The initial uptake of bis(ethylcyclopentadienyl)ruthenium with no inhibitor on bare Ru(0001) versus bare amorphous Al2O3 (10 Pa precursor partial pressure) was studied in transition-state theory on optB88-vdW//r2SCAN+rVV10 (no better than guessing on published processes) (remark: r2SCAN+rVV10 missed its lab check on sticking probabilities; first steps on ideal surfaces, not a film's selectivity; one patch of a glass that a learned potential made; this approach missed its lab check on selectivity; uptake on Ru(0001) may be too high; uptake on bare Al2O3 may be too high), where its log10 of the uptake rate on Ru(0001) over that on bare Al2O3 (150 °C) equals 0.0.